N_O in monoclinic ZrO2 (O site, CN = 4 (Zr), d_avg = 2.21 Å, M = 1 μB (q = 0), 0 μB (q = -1), metastable at q = 0) was studied in HISS (remark: one charge is never the lowest (negative U); such values missed their lab check), where its vertical photoluminescence energy for electron capture at charge 0 equals 2.69 eV and its vertical photoionisation energy for electron release from charge state -1 equals 5.30 eV.
Within HISS, the complex formed by vanadium in an interstitial position and Au at a substitutional site in Si (overall spin moment 1 μB when the defect charge is +1, 2 μB when it is 0) (remark: may be a broken-symmetry spin state; such values missed their lab check) is found to have a vertical photoluminescence energy for electron capture at charge +1 of 0.88 eV, a vertical photoionisation energy for electron release from charge state 0 of 1.13 eV, a vertical emission energy for radiative capture of a hole by the defect in charge state 0 of 0.29 eV and an E_opt (vertical), hole photoionization to the valence band from charge +1 of 0.54 eV.
Nb on Hf's site next to interstitial H in monoclinic HfO2 in P21/c (net spin 1 μB at charge +1 and 0 μB at charge 0, in a metastable form at charge +1) was studied in DFT (r2SCAN) (remark: a lower electronic state was found; the host also self-traps holes; such energies were too low in their lab check), where its vertical emission energy for radiative capture of a hole by the defect in charge state 0 equals 0.18 eV.
Na_Al in AlN (spin-polarized, total moment 2 μB at charge state 0 and 1 μB at charge state -1, not the lowest-energy structure but a metastable one at charge state -1) was studied in DD-r²SCAN (remark: such values missed their lab check), where its vertical photoluminescence energy for electron capture at charge 0 equals 3.89 eV, its vertical photoionisation energy for electron release from charge state -1 equals 5.49 eV, its vertical emission energy for radiative capture of a hole by the defect in charge state -1 equals 1.15 eV and its E_opt (vertical), hole photoionization to the valence band from charge 0 equals 2.76 eV.
Within DD-r²SCAN, Ti_Si-Mg_Si in beta-Si3N4 (overall spin moment 1 μB when the defect charge is +1, 0 μB when it is 0) (remark: such values missed their lab check) is found to have a vertical photoluminescence energy for electron capture at charge +1 of 5.25 eV and an E_opt (vertical), hole photoionization to the valence band from charge +1 of 1.70 eV.
Within DFT (r2SCAN), C on O's site next to a vacancy of O in α-Al2O3 in R-3c (net spin 1 μB at charge -1 and 0 μB at charge -2, in a metastable form at charge -2) (remark: such energies were too low in their lab check) is found to have a vertical photoluminescence energy for electron capture at charge -1 of 1.04 eV, a vertical photoionisation energy for electron release from charge state -2 of 3.60 eV, a vertical emission energy for radiative capture of a hole by the defect in charge state -2 of 3.55 eV and an E_opt (vertical), hole photoionization to the valence band from charge -1 of 6.11 eV.
Within HISS, vanadium (V, which isn't a vacancy) on Ga's site in β-Ga2O3 in C2/m (on the Ga site with 6 O neighbours at a mean 2.00 Å, net spin 1 μB at charge +1 and 2 μB at charge 0) (remark: such values missed their lab check) is found to have a vertical photoluminescence energy for electron capture at charge +1 of 1.72 eV and a vertical photoionisation energy for electron release from charge state 0 of 3.95 eV.
Within hybrid DFT (HSE06), Hg_In in cubic In2O3 (In site with O coordination number 6 and average bond distance 2.19 Å, supercell moment 0 μB for charge +1, 1 μB for charge 0) (remark: the host also self-traps holes; such energies were too low in their lab check) is found to have a vertical emission energy for radiative capture of a hole by the defect in charge state 0 of 0.06 eV and an E_opt (vertical), hole photoionization to the valence band from charge +1 of 1.91 eV.
Within HISS, V_Si-P_Si in 4H-SiC (hk configuration on the Si sublattice, M = 2 μB (q = +1) and 3 μB (q = 0), metastable geometry in the +1 charge state) (remark: the same atoms are lower as another defect; may be a broken-symmetry spin state; the spin is unsure; such values missed their lab check) is found to have a vertical photoluminescence energy for electron capture at charge +1 of 2.17 eV, a vertical photoionisation energy for electron release from charge state 0 of 2.89 eV, a vertical emission energy for radiative capture of a hole by the defect in charge state 0 of 0.80 eV and an E_opt (vertical), hole photoionization to the valence band from charge +1 of 1.51 eV.
Sn_In-N_O in monoclinic InGaZnO4 in P2/m, #10 (ordered cations, In-site coordination 6 O (2.19 Å mean) and O-site coordination 3 In + 1 Zn (2.12 Å mean), magnetic moment 2 μB at charge +2 and 1 μB at charge +1, metastable structure in charge state +1) was studied in hybrid DFT (HSE06) (remark: one charge is never the lowest (negative U); the pair isn't bound at some charges; such energies were too low in their lab check), where its vertical photoluminescence energy for electron capture at charge +2 equals 1.61 eV and its E_opt (vertical), hole photoionization to the valence band from charge +2 equals 1.41 eV.
Within HISS, H_i-Ta_Hf in HfZrO4 in Pc, #7 (spin-polarized, total moment 0 μB at charge state 0 and 1 μB at charge state -1, not the lowest-energy structure but a metastable one at charge state -1) (remark: such values missed their lab check) is found to have a vertical photoluminescence energy for electron capture at charge 0 of 0.18 eV and a vertical photoionisation energy for electron release from charge state -1 of 2.11 eV.
Within hybrid DFT (HSE06), C_La in hexagonal La2O3 (spin-polarized, total moment 1 μB at charge state -2 and 2 μB at charge state -3, not the lowest-energy structure but a metastable one at charge state -3) (remark: it has rearranged away from the named sites; one charge is never the lowest (negative U); the same atoms are lower as another defect; the host also self-traps holes; such energies were too low in their lab check) is found to have a vertical emission energy for radiative capture of a hole by the defect in charge state -3 of 3.91 eV.